Simulation summary

1. ZrCoAs in P4/nmm: SevenNet-0 (machine-learned potential) E − E(F4̄3m ordering) 425.9 meV atom⁻¹
2. LiPbTiH6 in P42/mmc: rSCAN (remark: doubtful: it includes the strain energy of another functional's geometry) E − E(F4̄3m ordering) 37.61 meV atom⁻¹
3. HgMnRbCsF₆ in P4/nmm: r2SCAN meta-GGA (remark: doubtful: it includes the strain energy of another functional's geometry) E − E(F4̄3m ordering) -6.970 meV atom⁻¹
4. WKCsF₆ in P4/nmm: WC E − E(F4̄3m ordering) -7.009 meV atom⁻¹
5. PbCdPt in P4/nmm: GGA-PBE (remark: doubtful) E − E(F4̄3m ordering) 46.66 meV atom⁻¹
6. NbZrPbBaO₆ in P4/nmm: GGA-PBE (remark: doubtful: it includes the strain energy of another functional's geometry) E − E(F4̄3m ordering) 2.531 meV atom⁻¹
7. LiZnN in P-43m: GGA-PBEsol (remark: doubtful: it includes the strain energy of another functional's geometry) E − E(F4̄3m ordering) 69.51 meV atom⁻¹
8. titanium orthosilicate in Pmma: r2SCAN meta-GGA E − E(F4̄3m ordering) 15.39 meV atom⁻¹
9. AlAgPtRu in P4₂/mmc: PET-OMat-S (machine-learned potential) E − E(F4̄3m ordering) 0.947 meV atom⁻¹
10. AuLiSb in P4/nmm: DFT-LDA (remark: doubtful: it includes the strain energy of another functional's geometry) E − E(F4̄3m ordering) 126.3 meV atom⁻¹